Calculated properties

beta-silicon nitride, titanium interstitial (Ti(i))
functional: r2SCAN with HSE06 band edges
remark: a lower state may be missing; such peaks were too low in GaN
emission maximum assuming radiative electron capture by a center of charge +2: 2.62 eV

monoclinic hafnium oxide [P2_1/c], gold-on-hafnium substitution (Au(Hf))
functional: r2SCAN with HSE06 band edges
remark: a charge may not be stable; such peaks were too low in GaN
luminescence band maximum for radiative capture of a hole by the defect with charge -2: 2.21 eV

B-Ta2O5 [C2/c], Pt on Ta's site
functional: r2SCAN with HSE06 band edges
remark: such peaks were too low in GaN
emission maximum assuming radiative electron capture by a center of charge 0: 2.31 eV

2H-tungsten diselenide [P6_3/mmc], strontium-on-tungsten substitution (Sr(W))
functional: r2SCAN+rVV10 with HSE06 band edges
remark: not converged with the cell's size; such peaks were too low in GaN
luminescence band maximum for radiative capture of a hole by the defect with charge -2: 1.02 eV

wurtzite cadmium sulfide, germanium-on-cadmium substitution (Ge(Cd))
functional: r2SCAN+rVV10 with HSE06 band edges
remark: a charge may not be stable; such peaks were too low in GaN
luminescence band maximum for radiative capture of a hole by the defect with charge +1: 0.59 eV

zinc blende silicon carbide, gallium-on-carbon substitution (Ga(C))
functional: r2SCAN with HSE06 band edges
remark: such peaks were too low in GaN; this method missed its lab check on levels
luminescence band maximum for radiative capture of a hole by the defect with charge -1: 1.47 eV

2H-molybdenum diselenide, ruthenium-on-molybdenum substitution (Ru(Mo))
functional: r2SCAN+rVV10 with HSE06 band edges
remark: such peaks were too low in GaN
emission maximum assuming radiative electron capture by a center of charge +1: 0.63 eV

periclase (magnesium oxide), chromium interstitial (Cr(i))
functional: r2SCAN with HSE06 band edges
remark: a lower state may be missing; an unsure finite-size correction; such peaks were too low in GaN
emission maximum assuming radiative electron capture by a center of charge +3: 1.64 eV

cubic scandium oxide [Ia-3], carbon-on-oxygen substitution (C(O))
functional: r2SCAN with HSE06 band edges
remark: such peaks were too low in GaN
luminescence band maximum for radiative capture of a hole by the defect with charge +1: 1.88 eV

HfSiO4 (hafnium silicate) [I4_1/amd], phosphorus-on-hafnium substitution (P(Hf))
functional: r2SCAN with HSE06 band edges
remark: such peaks were too low in GaN; this method missed its lab check on levels
emission maximum assuming radiative electron capture by a center of charge +1: 2.11 eV

fluorite calcium fluoride, nitrogen-on-fluorine substitution (N(F))
functional: r2SCAN with HSE06 band edges
remark: such peaks were too low in GaN
luminescence band maximum for radiative capture of a hole by the defect with charge -1: 4.18 eV

LiNbO3-type lithium tantalate, ruthenium-on-lithium substitution (Ru(Li))
functional: r2SCAN with HSE06 band edges
remark: such peaks were too low in GaN
emission maximum assuming radiative electron capture by a center of charge +3: 2.02 eV

YAl3N4 [Cm], tungsten-on-aluminum substitution (W(Al)), ordered compound, not a random alloy, Wyckoff site 2a, 4 × N at d_avg = 1.96 Å
functional: r2SCAN with HSE06 band edges
remark: an unsure finite-size correction; such peaks were too low in GaN
emission maximum assuming radiative electron capture by a center of charge +3: 1.07 eV

monoclinic zirconia [P2_1/c], aluminum interstitial (Al(i))
functional: r2SCAN with HSE06 band edges + a polaron self-interaction correction
remark: a lower state may be missing; a charge may not be stable; such peaks were too low in GaN
luminescence band maximum for radiative capture of a hole by the defect with charge +2: 3.27 eV

ScAl7N8 [Cm], magnesium-on-aluminum substitution (Mg(Al)), ordered compound, not a random alloy, Wyckoff site 2a, 4 × N at d_avg = 1.91 Å
functional: r2SCAN with HSE06 band edges + a polaron self-interaction correction
remark: such peaks were too low in GaN; this method missed its lab check on levels
emission maximum assuming radiative electron capture by a center of charge 0: 3.63 eV

β-gallium oxide [C2/m], nitrogen interstitial (N(i))
functional: r2SCAN with HSE06 band edges
remark: a lower state may be missing; such peaks were too low in GaN
luminescence band maximum for radiative capture of a hole by the defect with charge 0: 1.01 eV